Co3NiSi8 in Pmmm was studied in SevenNet-l3i5 (machine-learned potential), where its volume equals 12.9 Å^3/atom.